DFT results

## ReMnPb2O6 (space group Fm-3m)
r2SCAN-L results
mean density of states in a window of roughly ±0.2 eV centred on E_F: 0.742 states/eV per atom
spin polarisation of the electronic states near the Fermi level: 53.90 %
largest single-site spin moment (m_max): 3.586 μB

## IrFe4 (space group I4/m), biaxial ε_∥ = +2.4%, (100) plane
DFT-r2SCAN results
mean density of states in a window of roughly ±0.2 eV centred on E_F: 0.470 states/eV per atom
spin polarisation of the electronic states near the Fermi level: -0.07 %
largest single-site spin moment (m_max): 2.845 μB